With LAK, we obtain for AlB3N4 in Pm a calculated bandgap of 3.63 eV. With PBE+D3(BJ), we obtain for vacancy-ordered double perovskite Rb2SeBr6 a calculated bandgap of 1.58 eV. With PBE+D3(BJ), we obtain for TaVS4 in P-6m2 a calculated bandgap of 0.00 eV. Calculations on Sc2Ge2Se5 in P-3m1 with GW (G0W0 from PBEsol) yield a calculated bandgap of 1.07 eV.